Simulation summary

* NaLaAuBi in F4̄3m: r²SCAN directionally averaged hole effective mass (harmonic mean) 0.479 m_e